ScHf3Ta2 [P-62m] | DFT (LDA) | density of electronic states g(E) within roughly 0.2 eV on either side of the Fermi level 1.244 states/eV per atom